Computed values

formula & space group & case & theory & ideal tensile strength in the [001] direction [GPa] & tensile strain at maximum stress [%] \\
\hline
Ir$_{2}$Os$_{3}$V$_{9}$B$_{22}$ & P$\bar{6}$m2, hexagonal & along: 0 0 1 & r2SCAN & 51.2 & 20 \\